DFT results

DFT (PBE) gives a gallium atom occupying a tin lattice site in a sheet of SnCuO<sub>2</sub> (doped with 25% gallium) (remark: doubtful) a work function of 4.40 eV.